Formula	System	Functional	Remark	Result
amorphous HfO2 with 6.7 OH/nm²	octylphosphonic acid adsorbed, in-plane cell area 2.39 nm², pressure of the gas 10 Pa	transition-state theory on HSE06-D3(BJ)//r2SCAN+rVV10	not checked against measurements; one patch of a glass that a learned potential made	log10 of the equilibrium fractional coverage of the molecular (non-dissociated) precursor state at 250 °C, ignoring its reactions 0.0
pristine TiN(100)	MoCl5 adsorbed on a full inhibitor layer of benzaldehyde (bound by benzaldehyde → benzaldehyde*; 2.2 per nm²), in-plane cell area 1.78 nm², pressure of the gas 10 Pa	transition-state theory on optB88-vdW//r2SCAN+rVV10	not checked against measurements; with estimated vibrations	log10 of the equilibrium fractional coverage of the molecular (non-dissociated) precursor state at 400 °C, ignoring its reactions 0.0